Within r²SCAN, a neutral vacancy on the Ge sublattice (site 1 of 12) in ordered Sn0.125Ge0.75Si0.125 [Cm, No. 8] (vs. pure elements, 32 atoms/cell) is found to have an E_f of 2.23 eV. Within PET-OMat-S (machine-learned potential), a neutral N vacancy in Ca2IrCuN [P4/mmm] (30-atom cell, from the pure elements) is found to have an E_f of 2.87 eV. A neutral B interstitial in Nb2Hf2CN3 [P2/m, No. 10] (vs. pure elements, 32 atoms/cell) was studied in r²SCAN, where its E_f equals 3.03 eV. Within vdW-DF2, neutral Co on the Pd site in NiPdCoFe [P4mm, No. 99] (vs. pure elements, 32 atoms/cell) (remark: doubtful: it includes the strain energy of another functional's geometry) is found to have an E_f of -0.83 eV. Within r²SCAN+SOC, a neutral vacancy on the Zn sublattice in ZnPdIr2Sc4 [R-3m, No. 166] (vs. pure elements, 32 atoms/cell) (remark: doubtful: it includes the strain energy of another functional's geometry) is found to have an E_f of 0.50 eV. Within r²SCAN+SOC, a neutral C interstitial in HfTa2Nb2C5 [C2/m] (30-atom cell, from the pure elements) (remark: doubtful: it includes the strain energy of another functional's geometry) is found to have an E_f of 5.02 eV. A neutral Ti interstitial in MgTi4O8 [I-4m2] (26-atom cell, from the pure elements) was studied in GGA-PBEsol, where its E_f equals -1.26 eV. Within GGA-PBEsol, a neutral As-on-Pd antisite (12-fold site) in PtPd5As [P4/mmm] (28-atom cell, from the pure elements) is found to have an E_f of 0.00 eV. Within r²SCAN+D4, a neutral P interstitial in Ga6PSb5 [Pmm2] (24-atom cell, from the pure elements) is found to have an E_f of 1.88 eV. A neutral vacancy on the Al sublattice in Al3Ga2PdMg3 [P31m, No. 157] (vs. pure elements, 27 atoms/cell) was studied in MACE-MPA-0 (machine-learned potential), where its E_f equals 1.25 eV. A neutral Sc vacancy in Sc2InAlN4 [P4/mmm] (32-atom cell, from the pure elements) was studied in GGA-PBEsol (remark: doubtful), where its E_f equals 9.28 eV. Within r²SCAN, a neutral vacancy on the Al sublattice (next to 1 P and 3 Sb) in AlGaPSb [P3m1, No. 156] (vs. pure elements, 48 atoms/cell) (remark: doubtful) is found to have an E_f of 2.36 eV. Within HSE, neutral In on the Ag site in NiInAg2F8 [P2/m, No. 10] (vs. pure elements, 24 atoms/cell) (remark: doubtful: it includes the strain energy of another functional's geometry) is found to have an E_f of -5.86 eV. A neutral vacancy on the O sublattice (site 4 of 4) in MgO8Cl2 [P21/c, No. 14] (vs. pure elements, 44 atoms/cell) was studied in GGA-PBEsol, where its E_f equals 0.92 eV. A neutral vacancy on the Pt sublattice (next to 1 Al, 2 Ge, 4 Pt and 4 Sc) in AlPt4Sc2Ge [Amm2, No. 38] (vs. pure elements, 24 atoms/cell) was studied in rSCAN (remark: doubtful: it includes the strain energy of another functional's geometry), where its E_f equals 2.18 eV. Neutral Al on the Mn site in Al2PdMn [P4/mmm, No. 123] (vs. pure elements, 32 atoms/cell) was studied in GGA-PBEsol, where its E_f equals 0.67 eV. Within GGA-PBEsol, neutral Fe on the Sn site in SnFe3Hf2 [P63/mmc, No. 194] (vs. pure elements, 36 atoms/cell) is found to have an E_f of 0.45 eV. Within HSE, a neutral vacancy on the Sr sublattice in Zn7IrSr2 [P-4m2, No. 115] (vs. pure elements, 30 atoms/cell) (remark: doubtful: it includes the strain energy of another functional's geometry) is found to have an E_f of 2.88 eV. Within DFT-LDA, a neutral vacancy on the N sublattice (2-fold site) in LaRbSiC4N8 [I-4, No. 82] (vs. pure elements, 30 atoms/cell) (remark: doubtful: it includes the strain energy of another functional's geometry) is found to have an E_f of 4.01 eV. Within HSE, a neutral H interstitial in CaGe3S4 [Pm] (32-atom cell, from the pure elements) (remark: doubtful: it includes the strain energy of another functional's geometry) is found to have an E_f of 1.23 eV. Within r²SCAN-L, a neutral Au vacancy (site 2 of 3) in Au5Ag [P4/mmm] (24-atom cell, Ag-rich) (remark: doubtful: it includes the strain energy of another functional's geometry) is found to have an E_f of 0.22 eV. A neutral vacancy on the Rh sublattice (4-fold site) in Rh7Yb4Ge6 [Im-3m, No. 229] (vs. pure elements, 34 atoms/cell) was studied in GGA-PBEsol (remark: doubtful), where its E_f equals 1.80 eV. Within BLYP, a neutral vacancy on the Co sublattice in CoAuO2 [R-3m, No. 166] (vs. pure elements, 28 atoms/cell) (remark: doubtful: it includes the strain energy of another functional's geometry) is found to have an E_f of 2.93 eV. Within MACE-MPA-0 (machine-learned potential), a neutral Cd vacancy (site 2 of 2) in Cd2HgZn2S5 [Cm] (30-atom cell, from the pure elements) is found to have an E_f of 2.78 eV. A neutral vacancy on the Sc sublattice (site 3 of 3) in ZrSc5Sb6 [C2/m, No. 12] (vs. pure elements, 48 atoms/cell) was studied in BEEF-vdW (remark: doubtful: it includes the strain energy of another functional's geometry), where its E_f equals 2.54 eV. Within GGA-PBEsol, a neutral vacancy on the Sr sublattice (site 1 of 2) in In12ScSr3 [P4/mmm, No. 123] (vs. pure elements, 32 atoms/cell) is found to have an E_f of 2.02 eV. Within BEEF-vdW, a neutral O vacancy (site 5 of 10) in Sc4HfTiO10 [Cm] (48-atom cell, from the pure elements) (remark: doubtful: it includes the strain energy of another functional's geometry) is found to have an E_f of 6.62 eV. Within HSE, neutral Al on the Y site (11-fold site) in AlGa2Y6 [P-62m, No. 189] (vs. pure elements, 27 atoms/cell) (remark: doubtful: it includes the strain energy of another functional's geometry) is found to have an E_f of 0.46 eV. Within HSE, a neutral vacancy on the Tl sublattice in TlI-type TlBr (Br-rich environment, 24 atoms per supercell) (remark: doubtful: it includes the strain energy of another functional's geometry) is found to have an E_f of 0.37 eV. A neutral vacancy on the Hf sublattice in ordered Hf0.75Zr0.25C [Pm-3m, No. 221] (vs. pure elements, 32 atoms/cell) was studied in r²SCAN (remark: doubtful: the cell's symmetry or starting geometry may have kept it from a lower structure), where its E_f equals 9.50 eV. A neutral vacancy on the C sublattice (site 1 of 3) in Ti3Nb2C5 [R-3m, No. 166] (vs. pure elements, 40 atoms/cell) was studied in r²SCAN+SOC (remark: doubtful: it includes the strain energy of another functional's geometry), where its E_f equals 0.96 eV. A neutral vacancy on the Pd sublattice in PdRh3 [I4/mmm, No. 139] (Pd-rich environment, 32 atoms per supercell) was studied in GGA-PBEsol (remark: doubtful), where its E_f equals 1.81 eV.